[r2SCAN-D4//ωB97X-D3(BJ)] dissociative electron attachment to gas-phase TaF2(OH) forming OH⁻ and TaF2 (remark: not checked against measurements; a ground state's spin is unsure): 0 K thermochemical limit for the reaction = 3.75 eV
[r2SCAN-D4//ωB97X-D3(BJ)] gas-phase dissociative ionization e⁻ + BCl(OMe) → BCl + OCH3⁺ (rearranged) + 2 e⁻ (remark: not checked against measurements): 0 K thermochemical limit for the reaction = 11.76 eV
[CCSD(T)//ωB97X-D3(BJ)] the gas-phase dissociative ionization e⁻ + BEt2Cl → BEtCl⁺ + C2H5 + 2 e⁻ (remark: not checked against measurements): 0 K thermochemical limit for the reaction = 10.92 eV
[PBE0-D3(BJ)//ωB97X-D3(BJ)] gas-phase dissociative ionization e⁻ + CH2(SiMe3)2 → (CH3)3SiCHSi(CH3)3⁺ (rearranged) + H + 2 e⁻, parent molecule: bis(trimethylsilyl)methane (remark: not checked against measurements): 0 K thermochemical limit for the reaction = 9.98 eV
[B2GP-PLYP-D3(BJ)//ωB97X-D3(BJ)] gas-phase ion-pair formation e⁻ + GaMe2(OiPr) → GaMe2⁺ + OiPr⁻ + e⁻ (remark: not checked against measurements): 0 K thermochemical limit for the reaction = 8.33 eV
[ωB97M-V//ωB97X-D3(BJ)] gas-phase dissociative electron attachment e⁻ + NHEt → NEt + H⁻, parent molecule: ethylaminyl radical (remark: not checked against measurements): 0 K thermochemical limit for the reaction = 2.87 eV
[ωB97M-V//ωB97X-D3(BJ)] the gas-phase dissociative ionization e⁻ + Hf(vinyl)Cl3 → HfCl3⁺ + C2H3 + 2 e⁻ (remark: not checked against measurements): 0 K thermochemical limit for the reaction = 11.53 eV
[r2SCAN-D4//ωB97X-D3(BJ)] gas-phase dissociative ionization e⁻ + aniline → C6H6N (SMILES [NH]c1ccccc1) + H⁺ + 2 e⁻: 0 K thermochemical limit for the reaction = 17.31 eV
[PBE0-D3(BJ)//ωB97X-D3(BJ)] the gas-phase ion-pair formation e⁻ + Si(O)Me → SiO⁻ + CH3⁺ + e⁻ (remark: not checked against measurements): 0 K thermochemical limit for the reaction = 10.88 eV
[r2SCAN-D4//ωB97X-D3(BJ)] gas-phase reaction e + CHF2OCH3 → CH3OCF2 + H⁺ + 2e, parent molecule: difluoromethyl methyl ether: 0 K thermochemical limit for the reaction = 17.76 eV
[r2SCAN-D4//ωB97X-D3(BJ)] Ru(PF3)4⁺ + H + 2e⁻ channel in electron ionization of gaseous RuH(PF3)4 (remark: not checked against measurements): 0 K thermochemical limit for the reaction = 10.28 eV
[r2SCAN-D4//ωB97X-D3(BJ)] gas-phase dissociative ionization e⁻ + SiF4(NMe3) → SiF4⁺ + NMe3 + 2 e⁻ (remark: not checked against measurements): 0 K thermochemical limit for the reaction = 15.25 eV
[B2GP-PLYP-D3(BJ)//ωB97X-D3(BJ)] gas-phase DEA reaction GeO(OH)2 + e⁻ → Ge(OH)2⁻ + O (remark: not checked against measurements): 0 K thermochemical limit for the reaction = 3.46 eV
[B2GP-PLYP-D3(BJ)//ωB97X-D3(BJ)] C2H4⁺ + W(CO)4 + 2e⁻ fragmentation channel of gas-phase W(C2H4)(CO)4 under electron impact (remark: not checked against measurements): 0 K thermochemical limit for the reaction = 12.07 eV
[CCSD(T)//ωB97X-D3(BJ)] electron-impact ion-pair formation from gas-phase MnO2F giving MnOF⁺ and O⁻ (remark: not checked against measurements; some of this molecule's thresholds have a large triples correction; a ground state's spin is unsure; spin-contaminated): 0 K thermochemical limit for the reaction = 13.11 eV
[PBE0-D3(BJ)//ωB97X-D3(BJ)] OH⁺ + V(OH)3 + 2e⁻ fragmentation channel of gas-phase V(OH)4 under electron impact (remark: not checked against measurements): 0 K thermochemical limit for the reaction = 16.77 eV
[B2GP-PLYP-D3(BJ)//ωB97X-D3(BJ)] the gas-phase dissociative ionization e⁻ + AsH2(NEtMe) → AsH(NEtMe) + H⁺ + 2 e⁻ (remark: not checked against measurements): 0 K thermochemical limit for the reaction = 16.31 eV
[r2SCAN-D4//ωB97X-D3(BJ)] the gas-phase ion-pair formation e⁻ + Mo(EtCp)(CO) → Mo(EtCp)⁻ + CO⁺ + e⁻ (remark: not checked against measurements): 0 K thermochemical limit for the reaction = 15.25 eV
[CCSD(T)//ωB97X-D3(BJ)] gas-phase ion-pair formation e⁻ + InCl2(NMe2) → InCl(NMe2)⁺ (as loosely held pieces) + Cl⁻ + e⁻ (remark: not checked against measurements): 0 K thermochemical limit for the reaction = 5.48 eV
[PBE0-D3(BJ)//ωB97X-D3(BJ)] gas-phase ion-pair formation e⁻ + IrMeF2 → IrMeF⁺ (rearranged) + F⁻ + e⁻ (remark: not checked against measurements): 0 K thermochemical limit for the reaction = 9.89 eV
[CCSD(T)//ωB97X-D3(BJ)] dissociative electron attachment to gas-phase MoF4 yielding F⁻ and MoF3 (remark: not checked against measurements): 0 K thermochemical limit for the reaction = 1.11 eV
[r2SCAN-D4//ωB97X-D3(BJ)] electron-impact ion-pair formation from gas-phase TaHF3 giving TaHF2⁺ and F⁻ (remark: not checked against measurements): 0 K thermochemical limit for the reaction = 10.92 eV
[CCSD(T)//ωB97X-D3(BJ)] e + Al(NH2)3 → NH2 + Al(NH2)2+ + 2e (dissociative ionization, gas phase) (remark: not checked against measurements): 0 K thermochemical limit for the reaction = 11.25 eV
[B2GP-PLYP-D3(BJ)//ωB97X-D3(BJ)] gas-phase dissociative ionization e⁻ + SnCl3(OMe) → SnCl3⁺ + OCH3 + 2 e⁻ (remark: not checked against measurements): 0 K thermochemical limit for the reaction = 11.75 eV
[r2SCAN-D4//ωB97X-D3(BJ)] gas-phase reaction e + TiI2 → TiI + I⁺ + 2e (remark: not checked against measurements; includes a large, rough spin-orbit shift): 0 K thermochemical limit for the reaction = 13.95 eV
[B2GP-PLYP-D3(BJ)//ωB97X-D3(BJ)] gas-phase reaction e + SnCl3 → SnCl2 + Cl⁺ + 2e (remark: not checked against measurements): 0 K thermochemical limit for the reaction = 14.62 eV
[PBE0-D3(BJ)//ωB97X-D3(BJ)] the gas-phase ion-pair formation e⁻ + Ru(CO)4(PF3) → Ru(CO)4⁺ + PF3⁻ + e⁻ (remark: not checked against measurements): 0 K thermochemical limit for the reaction = 9.19 eV
[B2GP-PLYP-D3(BJ)//ωB97X-D3(BJ)] gas-phase dissociative electron attachment e⁻ + Ir(EtCp)(cod) → Ir(cod)⁻ + EtCp, cod: 1,5-cyclooctadiene (remark: not checked against measurements): 0 K thermochemical limit for the reaction = 4.87 eV
[ωB97M-V//ωB97X-D3(BJ)] electron-induced dipolar dissociation of gaseous SiCl2(NH2)2 into SiCl2(NH2)⁺ and NH2⁻ (remark: not checked against measurements): 0 K thermochemical limit for the reaction = 11.03 eV
[PBE0-D3(BJ)//ωB97X-D3(BJ)] BClI⁺ + Cl + 2e⁻ channel in electron ionization of gaseous BCl2I (remark: not checked against measurements): 0 K thermochemical limit for the reaction = 12.07 eV
[CCSD(T)//ωB97X-D3(BJ)] e + ReO3(OH) → OH + ReO3+ + 2e (dissociative ionization, gas phase) (remark: not checked against measurements; some of this molecule's thresholds have a large triples correction): 0 K thermochemical limit for the reaction = 14.95 eV
[CCSD(T)//ωB97X-D3(BJ)] gas-phase reaction e + CFClI → CClI + F⁺ + 2e (remark: not checked against measurements): 0 K thermochemical limit for the reaction = 21.48 eV